Calculated properties

With rev-vdW-DF2 on r2SCAN+rVV10 geometries, we obtain for one NH3 molecule in amorphous SiO2 of low density (at one cell's bottleneck, in a ring of 9 Si and 9 O atoms, centred 2.26 Å from the nearest atom of the undisturbed glass, closest contact H to O 2.16 Å) (remark: not checked against measurements; the glass is a bond-switching model; a lower path may be missing) an E$_{TS}$ − E$_{gas}$ for permeation (TS: highest point of the easiest path through the glass, gas: free-gas reference state) of 0.32 eV and a migration barrier from the lowest-energy site to the highest saddle point on the most favorable path through the glass of 1.02 eV.